Simulation summary

## amorphous Si0.9Ba0.1O0.671N0.82
r2SCAN+rVV10 results
remark: a learned potential made the glass
high-frequency dielectric constant ε∞: 3.26
ε(0): 7.53

## amorphous (SiO2)0.788(BaO)0.176(B2O3)0.036
r2SCAN+rVV10 results
remark: a learned potential made the glass
high-frequency dielectric constant ε∞: 2.34
ε(0): 5.76

## amorphous In54Zn34Si6Sn6 oxide
r2SCAN+rVV10 results
remark: a learned potential made the glass
high-frequency dielectric constant ε∞: 4.28
ε(0): 14.1

## amorphous (HfO2)0.63(SiO2)0.37
r2SCAN+rVV10 results
remark: a learned potential made the glass
high-frequency dielectric constant ε∞: 3.52
ε(0): 13.0

## amorphous B28C65H7 (at.%, density 3.063 g/cm³)
r2SCAN+rVV10 results
remark: a learned potential made the glass; the glass is under strong stress
high-frequency dielectric constant ε∞: 12.0
ε(0): 15.5

## amorphous Hf65Zr35 oxide
r2SCAN+rVV10 results
remark: a learned potential made the glass
high-frequency dielectric constant ε∞: 4.51
ε(0): 21.8

## amorphous Hf77Si9Zr9Ta5 oxide
r2SCAN+rVV10 results
remark: a learned potential made the glass
high-frequency dielectric constant ε∞: 4.35
ε(0): 20.1

## amorphous Si0.61Y0.39O1.381N0.283
r2SCAN+rVV10 results
remark: a learned potential made the glass
high-frequency dielectric constant ε∞: 3.25
ε(0): 11.0

## amorphous Si93Ca7 oxynitride with 51% N
r2SCAN+rVV10 results
remark: a learned potential made the glass
high-frequency dielectric constant ε∞: 3.10
ε(0): 6.72

## amorphous (SiO2)0.62(CaO)0.29(ZrO2)0.09
r2SCAN+rVV10 results
remark: a learned potential made the glass
high-frequency dielectric constant ε∞: 2.65
ε(0): 7.60

## amorphous (SiO2)0.53(MgO)0.47
r2SCAN+rVV10 results
remark: a learned potential made the glass
high-frequency dielectric constant ε∞: 2.53
ε(0): 6.81

## amorphous Hf0.76Al0.18La0.06O1.276N0.403
r2SCAN+rVV10 results
remark: a learned potential made the glass
high-frequency dielectric constant ε∞: 4.82
ε(0): 20.4

## amorphous Si44C26O6H24 (density 2.116 g/cm³)
r2SCAN+rVV10 results
remark: a learned potential made the glass
high-frequency dielectric constant ε∞: 5.86
ε(0): 8.48

## amorphous Zr0.8Mg0.12Sr0.08O1.643N0.105
r2SCAN+rVV10 results
remark: a learned potential made the glass
high-frequency dielectric constant ε∞: 4.63
ε(0): 23.2

## amorphous (TiO2)0.528(SiO2)0.348(Nb2O5)0.124
r2SCAN+rVV10 results
remark: a learned potential made the glass
high-frequency dielectric constant ε∞: 3.94
ε(0): 15.7

## amorphous (TiO2)0.413(HfO2)0.328(ZrO2)0.201(Nb2O5)0.058
r2SCAN+rVV10 results
remark: a learned potential made the glass
high-frequency dielectric constant ε∞: 4.92
ε(0): 24.2

## amorphous (Nb2O5)0.57(La2O3)0.43
r2SCAN+rVV10 results
remark: a learned potential made the glass
high-frequency dielectric constant ε∞: 4.25
ε(0): 23.8

## amorphous (ZnO)0.765(Al2O3)0.235
r2SCAN+rVV10 results
remark: a learned potential made the glass
high-frequency dielectric constant ε∞: 3.38
ε(0): 11.3

## amorphous Zr0.75Ba0.25O1.43N0.214
r2SCAN+rVV10 results
remark: a learned potential made the glass
high-frequency dielectric constant ε∞: 4.60
ε(0): 22.6

## amorphous In40Sn23Zn23W14 oxide
r2SCAN+rVV10 results
remark: a learned potential made the glass
high-frequency dielectric constant ε∞: 4.18
ε(0): 15.7

## amorphous Zn80Al15In5 oxide
r2SCAN+rVV10 results
remark: a learned potential made the glass
high-frequency dielectric constant ε∞: 3.93
ε(0): 12.1

## amorphous (HfO2)0.645(TiO2)0.262(Ta2O5)0.093
r2SCAN+rVV10 results
remark: a learned potential made the glass
high-frequency dielectric constant ε∞: 4.66
ε(0): 21.4

## amorphous Si0.68Ca0.32O0.609N0.714
r2SCAN+rVV10 results
remark: a learned potential made the glass
high-frequency dielectric constant ε∞: 3.38
ε(0): 9.88

## amorphous B56Si44 oxide
r2SCAN+rVV10 results
remark: a learned potential made the glass
high-frequency dielectric constant ε∞: 2.15
ε(0): 3.64